With r2SCAN+rVV10, we obtain for Ru(0001)-supported Co4 cluster (lowest form found, unreacted with the surface) (remark: this method missed its lab check; the program warned about an electronic state) a binding energy per atom against isolated adatoms (positive if bound) of 0.32 eV, an energy to detach one atom as an isolated adatom of 0.50 eV, a binding energy per atom against free atoms (positive if bound) of 4.34 eV and an energy to split into adsorbed clusters of 2 and 2 atoms of 0.87 eV. Calculations on Au_6 on clean GaN(10$\bar{1}$0) (lowest form found, unreacted with the surface) with rev-vdW-DF2 (remark: the same calculation in r2SCAN+rVV10 missed its lab check; a larger cell may hold a lower, longer shape) yield a binding energy per atom against isolated adatoms (positive if bound) of 0.80 eV, an energy to detach one atom as an isolated adatom of 0.98 eV, an energy per atom relative to the bulk metal of 0.57 eV, a binding energy per atom against free atoms (positive if bound) of 2.80 eV, an energy to split into adsorbed clusters of 4 and 2 atoms of 0.55 eV and an energy to split into adsorbed clusters of 3 and 3 atoms of 1.10 eV.